DFT results

According to mBEEF, CoAg [R-3m, no. 166] (without spin polarization) (remark: doubtful: it includes the strain energy of another functional's geometry) has a relative energy (reference: run with ferromagnetic initial moments) of 798.2 meV per Co atom.